Simulation summary

O vacancy near the amorphous HfO2/amorphous SiO2 interface (model 2), 1.0 Å into the amorphous HfO2 from interface 1, total charge 0, reaction: the O vacancy + H2 → 2 H on its cations; r²SCAN + transition-state theory with a kT/h prefactor (remark: one path at one site in one model; the H2 is bound to the site; not checked against measurements); log10 k_−1 (k_−1 in s⁻¹, reverse step, ZPE-corrected) at 125 °C -3.8; log10 k_−1 (k_−1 in s⁻¹, reverse step, ZPE-corrected) at 400 °C 3.3
regular bond between Al and O near the interface of amorphous Al2O3 on (001) SnO, 0.4 Å into the amorphous Al2O3 from interface 1, total charge 0, reaction: Al-O + HF → Al-F + H-O; HSE06+D3(BJ) + transition-state theory with a kT/h prefactor (remark: one path at one site in one model; the bonds that change differ from those named; an end point may not be fully relaxed; may include a change elsewhere in the stack; more than one step, with one saddle converged; HSE06 and r2SCAN have different tops; not checked against measurements); log10 k_−1 (k_−1 in s⁻¹, reverse step, ZPE-corrected) at 125 °C 0.1; log10 k_−1 (k_−1 in s⁻¹, reverse step, ZPE-corrected) at 400 °C 5.6
OSi2≡Si• centre near the SiO2 interface on Si(001) (model 3), 0.7 Å into the Si from interface 2, total charge 0, reaction: Si• + H2O → Si-OH + H; r²SCAN+rVV10 + transition-state theory with a kT/h prefactor (remark: one path at one site in one model; the bonds that change differ from those named; the released atom ends up bonded, not free; only one step of a longer route, starting from an intermediate; not checked against measurements); log10 k_−1 (k_−1 in s⁻¹, reverse step, ZPE-corrected) at 125 °C 2.4; log10 k_−1 (k_−1 in s⁻¹, reverse step, ZPE-corrected) at 400 °C 6.9
SiO2 on fully strained Si0.5Ge0.5(001) (a∥ = a_Si), Si dangling bond (backed by two Si and one Ge, a centre of the Pb family) near the interface, 0.9 Å into the Si0.5Ge0.5 from interface 1, total charge 0, reaction: Si-H + H′2 → Si-H′ + HH′; HSE06 + transition-state theory with a kT/h prefactor (remark: one path at one site in one model; the products have a lower arrangement; this method missed its lab check); log10 k_−1 (k_−1 in s⁻¹, reverse step, ZPE-corrected) at 125 °C -16.9; log10 k_−1 (k_−1 in s⁻¹, reverse step, ZPE-corrected) at 400 °C -4.5